HSE06 hybrid DFT predicts that Au on Si's site with added H near the interface of Si4O5N2 on Si(001) (3.4 Å into the Si from interface 1) (remark: one site in one model; shallow levels aren't counted) has a stable charge with the Fermi level at the VBM of Si of 1 e and a stable charge with the Fermi level at the CBM of Si of -1 e.

HSE06 hybrid DFT gives boron on the silicon site near the HfO2/silicon(001) interface (0.0 Å from the upper (001) face of Si, interface 1, into amorphous HfO2) (remark: one site in one model; shallow levels aren't counted; includes a wider rearrangement of the stack) a stable charge with the Fermi level at the VBM of Si of 1 e and a stable charge with the Fermi level at the CBM of Si of -1 e.

HISS gives near-interface O vacancy in HfSiO4/Si(001) (at 7.4 Å from interface 2 into a-HfSiO4 (bottom Si(001) face / a-HfSiO4), site bonded to 1 Hf plus 1 Si) (remark: one site in one model; shallow levels aren't counted; a lower structure may be missing) a stable charge with the Fermi level at the VBM of Si of 2 e and a stable charge with the Fermi level at the CBM of Si of 0.00 e.

HISS gives a single Si vacancy in the near-interface region of SiO2 on (111)-oriented Si (3.8 Å into the Si from interface 2, at a site bonded to 4 Si) (remark: one site in one model; shallow levels aren't counted; the defect moves or rebonds away from this site; a nearby site is lower; a lower state of another sort isn't counted; includes a wider rearrangement of the stack) a stable charge with the Fermi level at the VBM of Si of 2 e and a stable charge with the Fermi level at the CBM of Si of 0.00 e.

HISS gives interstitial H near the interfaces of Hf0.5Zr0.5O2 over SiO2 on Si(001) (interface 2 (first one between SiO2 and Hf0.5Zr0.5O2), 2.3 Å into a-Hf0.5Zr0.5O2, bonded to 1 O (charge +1) or 2 Hf (charge -1)) (remark: one site in one model; shallow levels aren't counted; includes a wider rearrangement of the stack) a stable charge with the Fermi level at the VBM of Si of 1 e and a stable charge with the Fermi level at the CBM of Si of -1 e.

TASK predicts that near-interface N vacancy in Si2N2O/Si(001) (3-coordinated site (all Si) in amorphous Si2N2O, 4.3 Å away from interface 1) (remark: one site in one model; shallow levels aren't counted) has a stable charge with the Fermi level at the VBM of Si of 1 e and a stable charge with the Fermi level at the CBM of Si of -1 e.